Computed values

Na2SnGeF4Br2 [Pm] by rev-vdW-DF2 (remark: doubtful) -> conduction-band effective mass 0.72 m₀
HfTi2SiO8 [Cmm2] by r2SCAN+D3(BJ) -> conduction-band effective mass 1.42 m₀
Ag4TiTe4 [I-42m] by optB88-vdW -> conduction-band effective mass 1.19 m₀
TiSi3O8 [P3m1] by GGA-PBEsol (remark: doubtful) -> conduction-band effective mass 4.38 m₀